First-principles data

diamond cubic Si (space group Fd-3m, #227), interstitial gallium diffusion, path: the lowest for long-range travel, charge +1 by HSE06 (remark: the same calculation in r2SCAN missed its lab check) → migration volume (positive if pressure raises the barrier) 2.4 Å^3, slope of migration energy vs. tensile biaxial strain in the (001) plane -19 meV/%, lowest (signed) strain coefficient of the migration energy among orientations, under uniaxial tension along [110] -65 meV/%, max. dE_m/dε over orientations (uniaxial stress ∥ [110], tensile ε > 0) 48 meV/%
2×1-reconstructed Ge(001), otherwise H-terminated, reaction H2O(g) → OH* + H* (dissociative adsorption) at the two atoms of one dimer (bare Ge and bare Ge), 2.56 nm² slab cell by r2SCAN+rVV10 → zero-point energy correction to the activation energy from the adsorbed state -0.16 eV, ZPE correction to the transition state energy, referenced to the separated reactants -0.07 eV, change in zero-point energy on adsorption, before reaction 0.09 eV, ZPE(product) − ZPE(separated reactants) -0.01 eV
dissociation of adsorbed SiH₃Br into adsorbed SiH₃ and Br on the Si-terminated (111) surface of C54-phase TiSi₂ with 17.6 preadsorbed Si atoms per nm², simulation cell of 1.36 nm² in the surface plane by rev-vdW-DF2 (remark: this method missed its lab check on clean surfaces' barriers; the layer has a lower arrangement that the search missed; the surface itself rearranges; counts from the reactant's rearranged layer; the search may have missed a lower arrangement of the layer; the clean surface's value is doubtful; it binds differently on the clean surface) → ΔEa,app (covered − clean), with gas-phase reference states 0.31 eV
4H-SiC, complex of magnesium on the silicon site and a native carbon interstitial, 4H polytype, charge 0, C1 symmetry, local vibrational mode: the 2nd highest of 2, an asymmetric Si-C-Si stretch, in a phonon gap by HSE06 at r2SCAN's lattice (remark: its lab check passed, but had no case like this; the structure may be metastable in r2SCAN) → harmonic frequency 682 1/cm
an extra Ga atom in amorphous InGaZnO4, Fermi level at mid-gap by HSE06 on r2SCAN geometries (remark: not checked against measurements; a learned potential made the glass) → energetically favoured charge state 3 e
gas-phase ligand exchange SiCl4 + SiH2Cl2 → SiHCl3 + SiHCl3 by transition-state theory with Eckart tunneling on ωB97M-V//ωB97X-D3(BJ) (remark: not checked against measurements) → decadic logarithm of the reaction rate constant in cm³ per molecule per second at 100 °C in the high-pressure limit -40.9, decadic logarithm of the reaction rate constant in cm³ per molecule per second at 200 °C in the high-pressure limit -35.4, decadic logarithm of the reaction rate constant in cm³ per molecule per second at 300 °C in the high-pressure limit -31.8, decadic logarithm of the reaction rate constant in cm³ per molecule per second at 400 °C in the high-pressure limit -29.2
reaction H₃PO₄ + SiBr(SiH₃)₃ → HBr + Si(SiH₃)₃(OP(O)(OH)₂) in water, 1 molar in pure water, molecules treated as undissociated, explicit solvent omitted by DLPNO-CCSD(T)/CBS//B3LYP-D4 plus ωB97M-V/SMD solvation (remark: checked against only a few measurements) → free-energy change ΔG from reactants to products at 25 °C 28.7 kJ mol⁻¹
gas-phase dissociative electron attachment e⁻ + AlMe2(OH2) → AlMe(OH2) + CH3⁻ by B2GP-PLYP-D3(BJ)//ωB97X-D3(BJ) (remark: not checked against measurements) → minimum energy thermochemically required for the reaction at 0 K 2.13 eV
beta-Ga₂O₃, lithium on the gallium site, -2 charge state, on the gallium site with 6 oxygen neighbors between 1.94 and 2.07 Å by r2SCAN → 3-atom average of the O net atomic charge (Bader) at 2.0 Å from the defect center -1.30 e, Bader effective charge of an individual O atom at a distance of 2.1 Å from the defect center -1.31 e, 2-atom average of the O net atomic charge (Bader) at 2.3 Å from the defect center -1.31 e, 2-atom average of the Ga net atomic charge (Bader) at 3.0 Å from the defect center 1.99 e, q_Bader(Ga) for one atom 3.1 Å from the defect center (lower of 2 distinct values at this distance) 1.91 e, mean Bader charge on the 2 Ga atoms in the higher-valued of 2 groups at 3.1 Å from the defect centre 2.00 e
reconstructed, F-bearing fluorinated wurtzite ZnO(10-10) surface with 6.0 HF/nm² adsorbed, lateral cell area of 1.34 nm² by r2SCAN+rVV10 (remark: a rebuilt layer, which a real surface needn't reach) → mean Bader charge of lifted surface O bonded to 1 H from the added atoms, before modification -1.27 e, average Bader charge after modification on lifted surface O bonded to 1 added H -1.24 e, O–Zn bond length before modification, averaged over the intact back bonds of raised surface O bonded to 1 added H 2.045 Å, final mean length of the O–Zn back bonds that survive modification, for surface O lifted and bonded to 1 added H 1.939 Å
process SbS(g) + e⁻ → Sb(g) + S⁺(g) + 2e⁻ by B2GP-PLYP-D3(BJ)//ωB97X-D3(BJ) (remark: not checked against measurements) → minimum energy thermochemically required for the reaction at 0 K 13.85 eV
monoclinic InGaZnO₄ (space group P2/m, #10), complex of tin on the indium site and a vacant indium site, Ga and Zn ordered in rows, charge -2, on the In site with 6 O at 2.15 to 2.21 Å and the In site with 6 O at 2.17 to 2.23 Å, atom: O with 1 Zn at 1.92 Å, 1 Sn at 1.99 Å and 1 In at 2.11 Å, 2.0 Å from the defect by r2SCAN ΔSCF (remark: such values missed their lab check) → oxygen 1s core-electron binding energy minus its value at the same site in the defect-free lattice -0.93 eV, ΔEB(O 1s) relative to the perfect-crystal O site average -1.16 eV, initial-state contribution to the O 1s core-level shift relative to the same site in the perfect crystal -1.11 eV, core-hole screening component of the oxygen 1s XPS chemical shift vs. the same crystallographic site in the defect-free crystal 0.18 eV